RPBE//rev-vdW-DF2 predicts that CF2O(a) → CF2(a) + O(a) on the Ru(0001) facet (remark: not checked against measurements) has a reaction energy relative to isolated adsorbed species, without coadsorbate interactions of -0.44 eV.
optB88-vdW//r2SCAN+rVV10 predicts that the reaction [C6H5O3P]H* + MoCl5 → [C6H5O3P]MoCl4* + HCl at a full inhibitor layer of phenylphosphonic acid (bound by PhPO3H2 + OH* → PC6H6O3* + H2O; 3.4 per nm²), less one molecule per cell, on a-SiO2 with a surface OH coverage of 4.1 per nm² (1.45 nm² supercell) (remark: not checked against measurements; a chelated product may be lower; one patch of a glass that a learned potential made; the slab has a lower form) has a reaction energy to the fully separated products, referenced to the separated reactants of 0.18 eV.
rev-vdW-DF2 gives the step H2* + F* → HF* + H* on the (111) facet of Mo (remark: not checked against measurements) a reaction energy relative to isolated adsorbed species, without coadsorbate interactions of 0.61 eV.
RPBE//rev-vdW-DF2 predicts that the reaction Rh(CH3C(O)CHC(CH2)O)(acac)* → Rh(acac)* + CH3C(O)CHC(CH2)O* on Rh(111) precovered with 2.5 I per nm² (1.57 nm² cell, acac: acetylacetonate) (remark: this method puts whole depositions too far uphill) has a reaction energy relative to isolated adsorbed species, without coadsorbate interactions of 0.04 eV.
rev-vdW-DF2//r2SCAN+rVV10 gives the reaction [C5H7O2]* + HfCl4 → Cl* + [C5H7O2]HfCl3* at a full inhibitor layer of acetylacetone (enol) (bound by Hacac → C5H7O2* + ½ H2; 2.7 per nm²), less one molecule per cell, on bare Co(0001) (1.47 nm² cell) (remark: not checked against measurements) an E(adsorbed products) − E(separated reactants) of -1.81 eV.
r2SCAN+rVV10//rev-vdW-DF2 gives the reaction tmm* → CH2C(CH)CH2* + H* on Mo/N-terminated β-Mo2N(001) (tmm: trimethylenemethane) (remark: not checked against measurements; the program warned about an electronic state) a reaction energy relative to isolated adsorbed species, without coadsorbate interactions of 0.01 eV.
RPBE//rev-vdW-DF2 gives I* + Si3H8* → HI* + SiH3SiH2SiH2* on Si-terminated TaSi2(10-12) (remark: not checked against measurements; the surface itself rearranges) a reaction energy relative to isolated adsorbed species, without coadsorbate interactions of 0.55 eV.
rev-vdW-DF2 predicts that SiCl3_ads → SiCl2_ads + Cl_ads on silicon-terminated tetragonal MoSi2(112) (remark: not checked against measurements) has a reaction energy relative to isolated adsorbed species, without coadsorbate interactions of -0.32 eV.
r2SCAN+rVV10//rev-vdW-DF2 gives CHOH(a) → COH(a) + H(a) on the Ir(211) facet (remark: not checked against measurements) a reaction energy relative to isolated adsorbed species, without coadsorbate interactions of -0.68 eV.
rev-vdW-DF2//r2SCAN+rVV10 gives the etch step (*N)SiF3 + HF(g) + NH3(g) → *NH + NH3(g) + SiF4(g) (HF breaking the last Si-N back bond, with NH3 as the proton's relay; once the site has reacted with 2 HF) on amorphous Si3N4 surface with 4.3 F/nm² and 4.3 NH/nm² (at the Si atom initially coordinated to three F at 1.57, 1.58 and 1.58 Å and one N at 1.67 Å, breaking the 1.67 Å bond, 1.16 nm² supercell) (remark: not checked against measurements; its edge-sharing tetrahedra may be unusually reactive; one patch of a glass that a learned potential made; one site of one small amorphous model; the surface is metastable, as it has a lower form) an E_rxn (non-interacting products minus non-interacting reactants) of -0.45 eV, a reaction energy before product desorption (relative to isolated reactants) of -1.03 eV and an E_des (both gaseous products together) of 0.59 eV.
r2SCAN+rVV10 predicts that the reaction GaMe3 → GaMe2* + Me* (GaMe3 = trimethylgallium) on bare TiN(100) (1.16 nm² cell) (remark: not checked against measurements) has an E(adsorbed products) − E(separated reactants) of -0.92 eV.
optB88-vdW//rev-vdW-DF2 predicts that CH3C(CH2)CH3(a) → CH3C(CH)CH3(a) + H(a) on the W(110) facet (remark: not checked against measurements) has a reaction energy relative to isolated adsorbed species, without coadsorbate interactions of -0.45 eV.
optB88-vdW//rev-vdW-DF2 gives CH3CH2CH2CH2(a) → CH3CH2CH2CH(a) + H(a) on the Pt(111) facet (remark: not checked against measurements) a reaction energy relative to isolated adsorbed species, without coadsorbate interactions of 0.15 eV.
r2SCAN+rVV10//rev-vdW-DF2 gives the cleavage of adsorbed CCCC into CCC* and C* at the γ-TiAl(110) surface terminated by Al atoms (remark: not checked against measurements; the slab's lower magnetic state isn't used) a reaction energy relative to isolated adsorbed species, without coadsorbate interactions of -0.84 eV.
optB88-vdW//r2SCAN+rVV10 gives the reaction O-[C5H13O2Si]* + Hf(MeCp)2Me(OMe) → O-Hf(MeCp)2(OMe)* + [C5H13O2Si]Me* (Hf(MeCp)2Me(OMe) = methoxo(methyl)bis(methylcyclopentadienyl)hafnium) at a full inhibitor layer of trimethoxy(propyl)silane (bound by Si(nPr)(OMe)3 + H* → SiC5H13O2* + CH4O; 2.5 per nm²), less one molecule per cell, on a-HfO2 with a surface OH coverage of 6.7 per nm² (1.19 nm² supercell) (remark: not checked against measurements; a spectator ligand has slipped on or left its metal; one patch of a glass that a learned potential made) an E(adsorbed products) − E(separated reactants) of -0.25 eV.
rev-vdW-DF2 gives SiCl3CH3* decomposition to CH3* + SiCl3* on an Ni-terminated δ-Ni2Si(100) slab with axes labelled so that b < a < c (remark: not checked against measurements) a reaction energy relative to isolated adsorbed species, without coadsorbate interactions of -0.26 eV.